DFT results

crystal	case	theory	result
first intermediate in the wet H2O2 etch of Sc2O3, cleaving the Sc-O bond of the cluster model ScCl2(H2O)-OSc(OH)2(H2O) in aqueous solution with the O-O bond of H2O2 retained	3 further explicit waters, etchant at 1 mol/L, a path on which the metal first binds the new group; at this point: with the bond whole and a new group other than water on the metal	B3LYP-D4/C-PCM	Sc-O bond distance (bond to the leaving group) 2.062 Å
gas-phase protolysis Sc(Me-amd)3 + CH3OH → Sc(Me-amd)2(CH3O) + HMe-amd	HMe-amd: N,N'-dimethylacetamidine, Me-amd: N,N'-dimethylacetamidinate	ωB97X-D3(BJ)	Sc-O distance (new bond, first product) 1.87 Å; Mayer bond order (MBO) of the newly formed Sc–O bond in the first product 0.87; first product's Hirshfeld charge on scandium 0.59 e; r(H–N) for the bond formed in the second product 1.00 Å; Mayer's bond order for the new hydrogen-nitrogen bond in the second-listed product 0.97